{"compound": "adsorbed CH₃CH₂CH₂CH on Ru(0001)", "method": "RPBE//rev-vdW-DF2", "remark": "the same calculation in rev-vdW-DF2 missed its lab check", "formation energy (against CH4(g) and H2(g)) [eV]": 3.40}
{"compound": "fluorinated α-Al₂O₃(0001) with 15.3×10¹⁴ F/cm²", "system": "ligand transfer F* + BCl3 → Cl* + BFCl2, which hands Cl to a top Al atom (originally bonded to 3 O and 3 F; already with 2 Cl in place of as many F), surface unit cell of 1.37 nm²", "method": "r²SCAN+rVV10", "remark": "not checked against measurements", "adsorption energy before reaction (negative if bound) [eV]": -0.33}
{"compound": "HCOOH/cubic TaN(100) adsorption system (bare surface, distorted)", "system": "coverage 0.65 per nm², reacted: split into CHO2 (on Ta) and H (on N), 1 O-H bond opened", "method": "r²SCAN+rVV10", "remark": "this method missed its lab check; the thin slab distorts; the surface is metastable, as it has a lower form; other products may be lower", "reactive adsorption energy from the gas (negative if exothermic) [eV]": -3.06}
{"compound": "F⁻ production by DEA to gas-phase RuF₅ with RuF₄ as the neutral fragment", "method": "CCSD(T)//ωB97X-D3(BJ)", "remark": "not checked against measurements; some of this molecule's thresholds have a large triples correction", "thermochemical threshold energy at 0 K [eV]": -0.87}
{"compound": "the gas-phase reaction cyclo[CH2CH2CH2CH2CH2CH2CH2CH2] → cyclo[CH2CH2CH2CH2CH2CH2CHCH] + H2", "method": "transition-state theory on CCSD(T)//PBE0-D3(BJ) with Lindemann falloff", "remark": "the same calculation in ωB97M-V missed its lab check on main-group rates", "log10 of the rate constant in s⁻¹ (300 °C, in 100 Pa of N2)": -29.7}
{"compound": "electron-impact fragmentation of SiH(SH) gas into the positive ion SiH⁺ and the negative ion SH⁻", "method": "ωB97M-V//ωB97X-D3(BJ)", "remark": "not checked against measurements", "thermochemical threshold energy at 0 K [eV]": 9.33}
{"compound": "hydroxylated bixbyite Y2O3(111), with 3.1 bridging OH per nm², after adsorbing 3.1 HF per nm²", "system": "removal of one surface atom as YF3(g), 1.94 nm² cell", "method": "HSE06//r²SCAN+rVV10", "remark": "not checked against measurements; a rebuilt layer, which a real surface needn't reach; an upper bound", "removal energy (at the easiest site found, with any ligands taken from the surface) [eV]": 6.10}
{"compound": "a free-standing (0001) film of 4 cation layers cut from wurtzite (P63mc) GaN", "system": "2×2 cell, with 3 × (F⁻ added on the positive face and H⁺ added on the negative face) per 35 Å² cell", "method": "r²SCAN+rVV10", "remark": "not checked against measurements", "effective coordination number in cation layer 1 (counted from the polarization's positive face)": 4.2, "effective coordination number in cation layer 2 (counted from the polarization's positive face)": 4.0, "effective coordination number in cation layer 3 (counted from the polarization's positive face)": 4.0, "effective coordination number in cation layer 4 (counted from the polarization's positive face)": 4.0}